First-principles data

Crystal & Symmetry & System & Theory & Remark & Result \\
\hline
ZrInSn & No. 63 & - & DFT-HSE06 & - & calculated VBM–CBM gap 0.00 eV \\
Mg$_4$ZnO$_5$ & No. 87 & +0.5% biaxial strain in the (100) plane & DD-PBE0 & - & calculated VBM–CBM gap 6.20 eV \\
Pb$_2$CdSn$_3$Se$_6$ & No. 12 & - & DFT-PBEsol & without LO-TO splitting & highest optical phonon frequency at Γ 151 1/cm \\
MgLa2Ga3 & P4/mmm & - & DFT-PBEsol & - & mass density 6.197 g/cm3; mean nearest-neighbor separation 3.035 Å; a-axis length 3.475 Å; c-axis lattice parameter 11.34 Å; average distance from the Mg site to its 14 nearest neighbors 3.144 Å \\